First-principles data

| crystal | space group | method | remark | magnetization M [μ_B/atom] |
|---|---|---|---|---|
| epsilon-VO5P | No. 9 | r2SCAN | - | 0.00 |
| monoclinic Ta2Se2S | No. 11 | r2SCAN | - | 0.00 |
| hexagonal HoFe3B2 (holmium iron boride) | No. 191 | r2SCAN+rVV10 | 4f moments left out | 0.00 |
| tetragonal ordered Sr0.2Ca0.8O | No. 87 | r2SCAN | - | 0.00 |
| Ca3Ti2O7 | Cmc21 | HSE06+D3 | - | 0.00 |
| GdZrB4 | P6/mmm | r2SCAN | - | 0.00 |
| defect chalcopyrite Ga2ZnS4 | - | r2SCANh | - | 0.00 |
| orthorhombic intermetallic Sr2SnBi2 | No. 36 | LDA | - | 0.00 |
| trigonal HfTe2 (hafnium telluride) | No. 164 | vdW-DF-cx | - | 0.00 |
| rhombohedral Ag3Se4Cl | No. 160 | HSEsol | - | 0.00 |
| orthorhombic TiCrAs2 (titanium chromium arsenide) | No. 51 | r2SCAN | - | 0.77 |
| Fe13Si3 | Pm-3m | r2SCAN | - | 1.95 |
| ScNi4Zn | F-43m | r2SCAN | - | 0.00 |
| tetragonal intermetallic YAu8Al4 | No. 139 | r2SCAN | - | 0.00 |
| tetragonal intermetallic Ta4Nb4Ru | No. 139 | r2SCAN+rVV10 | - | 0.00 |
| rhombohedral AlGeTe3 | No. 148 | r2SCAN+rVV10 | - | 0.00 |
| orthorhombic La3HgO (lanthanum mercury oxide) | No. 74 | r2SCAN | - | 0.00 |
| trigonal CrGdTeO6 | No. 163 | r2SCAN+U | - | 0.00 |
| tetragonal In4AsTe3 | No. 139 | r2SCAN+rVV10 | - | 0.00 |
| orthorhombic Nb3Cl7 (niobium chloride) | No. 64 | r2SCAN+rVV10 | - | 0.00 |
| hexagonal intermetallic NbCu2 | No. 191 | r2SCAN | - | 0.00 |
| rock salt CdS | No. 225 | HSE06 | - | 0.00 |
| rhombohedral ordered LiTa0.5Nb0.5O3 | No. 146 | HSE06 | - | 0.00 |
| orthorhombic TaBSe | No. 63 | r2SCAN | - | 0.00 |